DFT results

transition state of the gas-phase oxidative addition Rh(hfac)(CO)2 + N2H4 → Rh(hfac)(NH2)2(CO)2, singlet path; hfac: hexafluoroacetylacetonate; ωB97X-D3(BJ) (remark: spin-contaminated); interatomic distance of the N–N bond undergoing cleavage: 2.10 angstrom; Mayer bond order (MBO) of the N–N bond being broken: 0.55; r(Rh–N) of the shorter forming bond: 1.97 angstrom; Mayer bond order between Rh and N in the shorter forming bond: 0.75; longer forming Rh-N bond length: 2.18 angstrom; Rh–N Mayer BO, longer forming bond: 0.62
Rh (No. 225), interstitial N-N pair, periodic simulation cell of 108 sites; r2SCAN; distance between the two nitrogen atoms in the most energetically favorable arrangement found: 4.66 angstrom